First-principles data

formula & symmetry & case & functional & remark & result \\
\hline
Si₀.₅Ge₀.₅(100)-(2×1) with one Cl per dimer atom, after substituting F for 4.9 Cl per nm² & - & surface area of 1.23 nm² per cell & rev-vdW-DF2//r2SCAN+rVV10 & a rebuilt layer, which a real surface needn't reach; one random arrangement of the alloy; r2SCAN+rVV10 missed its lab check on level shifts & shift of the vacuum level from the unmodified surface (against the potential deep in the slab) -0.13 eV \\
gas-phase reaction InH2(OiPr) → InH(OiPr) + H & - & - & a collision-limit estimate on PBE0-D3(BJ) & not checked against measurements & log10 of an upper bound on the high-pressure rate constant in s⁻¹ (200 °C) -14.1; log10 of an upper bound on the high-pressure rate constant in s⁻¹ (300 °C) -8.8; log10 of an upper bound on the high-pressure rate constant in s⁻¹ (400 °C) -5.0 \\
oxygen interstitial close to the amorphous HfO₂/amorphous In₃GaZn₂O₈ interface & - & 1.8 Å into the amorphous In3GaZn2O8 from interface 1, bonded to 1 Hf + 1 In + 1 O at charge +2, bonded to 2 Hf + 1 Zn at charge -2 & hybrid DFT (HSE06) & one site in one model; a metastable level; its depth differs with its charge; this method missed its lab check; includes rebonding & vertical level above valence band of amorphous In3GaZn2O8 (charge -1 to -2) 2.81 eV; relaxation energy after the vertical transition (charge -1 to -2) 1.58 eV; mass-weighted displacement ΔQ between the charge states (-1/-2) 14.8 amu^½ Å \\
IrCl/Ir(111) adsorption system & - & - & r2SCAN+rVV10//rev-vdW-DF2 & the same calculation in rev-vdW-DF2 missed its lab check & formation energy (against Ir(s), HCl(g) and H2(g)) -0.05 eV \\
indium gallium oxide (amorphous, 1 In per 1 Ga) & - & In atom (bonded to 6 O at 2.08 to 2.33 Å), melt-quench model no. 4, without defects & DFT (r2SCAN) & such values missed their lab check, which had only other elements; a learned potential made the glass & quadrupole coupling C_Q of ¹¹⁵In -166 MHz; field-gradient asymmetry η 0.76 \\
free-standing (001) slab of polar orthorhombic (Pca21) ZrO₂ with 6 cation layers & - & c as the polar axis, each termination takes up 3 H₂O per cell of area 27 Å², terminations named for their as-cleaved polarity & PBEsol on r2SCAN+rVV10 geometries & not checked against measurements; the film left that phase as it relaxed, and what it became depends on the search & excess energy per surface area (mean of both faces, relative to the crystal and free H2O at 0 K) -0.619 J/m²; energy relative to the bulk monoclinic (P21/c) phase and free H2O at 0 K -119.7 meV per cation \\
amorphous indium gallium zinc oxide with an atomic ratio of In:Ga:Zn = 2:2:1 & - & O atom (bonded to 2 In and 1 Zn at 2.02 to 2.11 Å), melt-quench model no. 4, without defects & HSE06 on r2SCAN geometries & such values missed their lab check; a learned potential made the glass & quadrupole coupling C_Q of ¹⁷O 5.49 MHz \\
gaseous Nb(O)Me3 & - & name: trimethyloxoniobium & binary-encounter-Bethe (BEB) theory on Hartree-Fock orbitals with an ωB97M-V threshold & not checked against measurements; Hartree-Fock's electronic state may differ from DFT's & electron-impact ionization rate coefficient (Maxwellian electrons, kT = 2 eV) 2.8e-16 m³/s; electron-impact ionization rate coefficient (Maxwellian electrons, kT = 3 eV) 2.5e-15 m³/s; electron-impact ionization rate coefficient (Maxwellian electrons, kT = 5 eV) 1.8e-14 m³/s; electron-impact ionization rate coefficient (Maxwellian electrons, kT = 10 eV) 9.7e-14 m³/s \\
Cu on the Al site at the (101)[010] symmetric tilt grain boundary in θ-CuAl₂ & - & one antisite atom per 0.92 nm² & DFT (PBEsol) & not checked against measurements; a lower structure of the clean boundary exists & Rice-Wang change in the work of separation per antisite atom (negative if embrittling) (antisite atom left where the cleavage finds it) 0.55 eV \\
the aqueous cleavage of the In-O bond of In(OH)2(H2O)-OGa(OH)2(H2O) (a cluster model of an oxide of In, Ga, Zn or Sn, such as IGZO or ITO) by oxalic acid & - & 3 further explicit waters, etchant at 1 mol/L, a path on which the metal first binds the new group & LC-ωPBE-D3(BJ)/SMD//B3LYP-D4 & this method missed its lab check; the change with temperature is unreliable; the metal has fewer neighbors than in many solids, so may react far more easily than its film; the metal may hold too few waters; ωB97M-V's barriers on metals are below measured ones; forms with a further bridge, which can be much lower, were left out & log10 of the Eyring rate per bond in s⁻¹ (80 °C, 1 mol/L of etchant) 2.2 \\
gas-phase ion-pair formation e⁻ + Ru(C2Me2)(CO)3 → Ru(C2Me2)(CO)2⁻ + CO⁺ + e⁻ & - & C2Me2: 2-butyne & B2GP-PLYP-D3(BJ)//ωB97X-D3(BJ) & not checked against measurements & thermochemical threshold energy at 0 K 14.29 eV \\
decomposition of surface-bound HCOOH to surface-bound HCOO and H on Rh(111) with 6.0 coadsorbed Cl atoms per nm² & - & in-plane cell area 1.01 nm² & harmonic transition-state theory on RPBE//rev-vdW-DF2 & the reactant is unbound in this method, so this means little & log10 of the forward rate constant in s⁻¹ (200 °C) 7.7; log10 of the forward rate constant in s⁻¹ (300 °C) 8.6; log10 of the forward rate constant in s⁻¹ (400 °C) 9.3 \\
interstitial hydrogen in amorphous indium gallium zinc oxide (In:Ga:Zn = 3:2:1) & - & average of all samples & HISS + transition-state theory with r2SCAN prefactors & a learned potential made the glass; the activation energy is too high, to judge by measurements & log10 of the defect's diffusivity in cm²/s (charge +1, at 100 °C) -18.9; log10 of the defect's diffusivity in cm²/s (charge +1, at 200 °C) -15.2; log10 of the defect's diffusivity in cm²/s (charge +1, at 300 °C) -12.7; log10 of the defect's diffusivity in cm²/s (charge +1, at 400 °C) -11.0 \\
Al2Ca & Fd-3m & antisite disorder, long-range order parameter 0.01, where 1 is ordered and 0 random & LDA on PBEsol geometries & the lattice partly rebuilt itself on relaxing; a cell changed shape, which a film might not allow & density of states at the Fermi level 0.49 states/(eV atom); energy above the perfect crystal 0.222 eV/atom \\
t-HfO₂ (112) slab in vacuum (P42/nmc, 8 cation layers) & - & indexed with a = 3.6 Å, b = 3.6 Å, c = 5.2 Å, slab cell relaxed in plane, per-area values normalized to the as-cut area, no adsorbates & HSE06 on r2SCAN+rVV10 geometries & not checked against measurements & energy of the crystal that it was cut from relative to the bulk monoclinic (P21/c) phase 154.7 meV per cation \\
bare molybdenum(110) & - & reaction Ru(EtCp)2 → Ru(EtCp)* + EtCp* (Ru(EtCp)2 = bis(ethylcyclopentadienyl)ruthenium) at a full inhibitor layer of bis(dimethylamino)dimethylsilane (bound by SiMe2(NMe2)2 → SiC6H17N2* + ½ H2; 2.0 per nm²), A = 1.54 nm², P = 10 Pa & transition-state theory on optB88-vdW//r2SCAN+rVV10 & not checked against measurements; from a constrained structure, not a true saddle; the inhibitors move aside, over an unknown barrier; with estimated vibrations & log10 of the rate constant of the reaction from the adsorbed state in s⁻¹ (250 °C) 0.1 \\
IrAl(110) slab, Al/Ir-terminated, with adsorbed atomic F & - & - & rev-vdW-DF2 & this method missed its lab check & adsorption energy (negative if bound) -4.53 eV; formation energy (against HF(g) and H2(g)) -0.63 eV \\
solution-phase oxidation by HO₂⁻ of the Ge–Si linkage in GeH₂(OH)–SiH₃ (a cluster mimicking SiGe, with water as solvent) & - & stepwise oxidative pathway, 1 M etchant, 3 added explicit waters & B3LYP-D4/C-PCM & this method missed its lab check; ωB97M-V's barriers for Ge and SiGe are far above those from measured etch rates & Gibbs energy rise at 25 °C (between the two points that set ωB97M-V's barrier) 36.5 kJ/mol \\
Σ13 (431)[-111] symmetric tilt grain boundary in fluorite CoSi2 & - & - & DFT (r2SCAN) & - & shortest Co-Co distance 2.36 Å; shortest Co-Si distance 2.12 Å; shortest Si-Si distance 2.34 Å \\
interstitial Na in amorphous Si₃N₄ & - & +1 charge state, average over supercells & RPA on r2SCAN's orbitals & not checked against measurements; a learned potential made the glass; the guest binds to a flaw of the glass in some cells; a lower path may be missing; from 1 of 4 cells & change from r2SCAN in the barrier to migrate 10 Å from its lowest site -0.03 eV \\
surface reaction SiF₂I* → SiF₂* + I* on the Si-terminated IrSi(011) surface (axes b < a < c) & - & - & harmonic transition-state theory on rev-vdW-DF2 & this method missed its lab check on barriers & log10 of the forward rate constant in s⁻¹ (200 °C) 11.8; log10 of the forward rate constant in s⁻¹ (300 °C) 11.9; log10 of the forward rate constant in s⁻¹ (400 °C) 12.0; log10 of the backward rate constant in s⁻¹ (300 °C, per site at unit coverages) 7.1 \\
β-Si3N4(0001) with 6.0 F and 6.0 NH per nm² & - & C atom (in CH3; bonded to 3 H, and to Si of the surface) of reacted AlMe3 (split into C2H6AlF (with F from the slab, with no bond to the surface) and CH3 (on Si)), at a coverage of 0.67/nm² & r2SCAN+rVV10 & other products may be lower & bond length C-H 1.09 Å; bond length C-Si (to the surface) 1.87 Å; height above the adsorbate-free surface's top heavy atom 0.4 Å \\
clean (111) facet of Cu₂O & - & ordered monolayer of the carboxylic acid C12H22O2 (R-COOH → RCOO* + H*, R = undec-10-enyl, H* on a surface anion), packing density 3.23 molecules/nm², 1 per supercell & rev-vdW-DF2 & this kind of calculation missed its lab check; such tilts were far too large; a non-stoichiometric surface may be more stable; protons moved, so the layer isn't quite the equation's product; includes a rearrangement of the surface & tilt of the tails from the surface normal 52 degrees \\
NH₂/H-terminated Si(100)-(2×1) (one of each per dimer, all NH₂ on the same side of the dimer row) & - & gain peak (mostly the antisymmetric N-H stretch of weakly hydrogen-bonded NH2 bonded to Si) in the infrared difference spectrum (after less before, reacting groups only, field normal to the surface, 20 cm-1 line width) of the step N-H* + SiMe3(NMe2) → N-SiMe3* + HNMe2, in-plane cell area of 1.2 nm² & r2SCAN+rVV10 & the product may have lower forms & harmonic wavenumber 3576 cm-1 \\
4H-silicon carbide & - & Cl_{C}, at the h site of C, total magnetic moment 0 μ_B for q = +3 and 1 μ_B for q = +2, metastable configuration for q = +3 & hybrid DFT (HSE06) & other motions may carry the capture; the carrier moves to other atoms on the way, and a lower barrier may exist; such barriers missed their lab check, and real ones can be far lower & Marcus capture barrier (electron capture at charge +3) 0.41 eV \\
electron-impact ion-pair formation from gas-phase HfCl₂(OH) giving HfCl(OH)⁺ and Cl⁻ & - & - & r2SCAN-D4//ωB97X-D3(BJ) & not checked against measurements & thermochemical threshold energy at 0 K 8.70 eV \\
gaseous ZrCl(NH2)3 & - & name: triamidochlorozirconium & ωB97M-V without VV10//ωB97X-D3(BJ) & - & dipole moment 2.80 D \\
gas-phase electron-impact dissociative ionization MoO₂S + e⁻ → S⁺ + MoO₂ + 2e⁻ & - & - & PBE0-D3(BJ)//ωB97X-D3(BJ) & not checked against measurements & thermochemical threshold energy at 0 K 14.54 eV \\
the gas-phase ligand exchange TiF4 + Al(N(CH3)2)3 → Ti(N(CH3)2)F3 + Al(N(CH3)2)2F & - & - & PW6B95-D3(BJ)//ωB97X-D3(BJ) & not checked against measurements & reaction enthalpy at 298 K -37.0 kJ/mol \\
H₃O⁺-mediated Si–O bond hydrolysis in SiF₃–OSi(OH)₂F (SiO₂ cluster model) in aqueous solution & - & extra explicit waters: 3, etchant: 1 M, mechanism: associative & LC-ωPBE-D3(BJ)/SMD//B3LYP-D4 & this method missed its lab check; in ωB97M-V/SMD it lies below a neighboring minimum, so is no barrier from that side; probably too high, as the hydronium must stay beside the bond & Gibbs energy of the third transition state relative to the separated reactants (H transfer, 25 °C) 61.7 kJ/mol \\
aqueous Si–Si hydrolysis of the silicon model cluster SiH₂(OH)–SiH₂F & - & +3 explicit H2O, pure H2O, associative & ωB97M-V/SMD//B3LYP-D4 & this method missed its lab check & electronic energy of the reactant complex relative to the separated reactants -38.8 kJ/mol; electronic energy of the first transition state relative to the separated reactants (Si-O forms and 2 H transfers) 29.9 kJ/mol; electronic energy of the intermediate relative to the separated reactants (adduct) 25.0 kJ/mol; electronic energy of the second transition state relative to the separated reactants (Si-Si breaks and 2 H transfers) 45.3 kJ/mol; electronic energy of the product complex relative to the separated reactants -146.5 kJ/mol \\
amorphous In-Ga-Zn oxide (In:Ga:Zn = 4:2:3) & - & O atom (bonded to 2 In and 1 Ga at 1.85 to 2.14 Å), defect-free, quenched sample 5 & DFT (r2SCAN) & such values missed their lab check; a learned potential made the glass & quadrupole coupling C_Q of ¹⁷O 4.85 MHz; field-gradient asymmetry η 0.27 \\